Calculated properties

We ran r²SCAN+rVV10 on the band of the O-H stretch of hydrogen-bonded OH bonded to Si (one mode per cell) at the reacting site after the step O-H* + SiMe3Cl → O-SiMe2Cl* + CH4 on amorphous SiO2 with 4.1 OH per nm² (1.5 nm² cell) (remark: such values missed their lab check in r2SCAN+rVV10; one small patch, and a learned potential made the glass; the product may have lower forms) and found that its harmonic normal-mode frequency is 3583 cm⁻¹ and its harmonic wavenumber after deuteration (H → D) is 2611 cm⁻¹.